## amorphous HfO2 surface with an OH density of 6.7 nm⁻², (cyclopentadienyl)tris(dimethylamido)hafnium adsorbed on a full inhibitor layer of acetylacetone (enol) (bound by Hacac + OH* → C5H7O2* + H2O; 3.3 per nm²), surface cell area 1.19 nm²
r2SCAN+rVV10 results
remark: one patch of a glass that a learned potential made
shortest H(molecule)–H(inhibitor) distance: 2.18 Å
Δz of the precursor's Hf from the undisturbed layer's top heavy atom, positive above it: 2.4 Å
Q_Bader(adsorbate): -0.01 e

## gas-phase electron-impact dissociative ionization AlH2 + e⁻ → H⁺ + AlH + 2e⁻
ωB97M-V//ωB97X-D3(BJ) results
remark: not checked against measurements
thermochemical onset at 0 K: 15.37 eV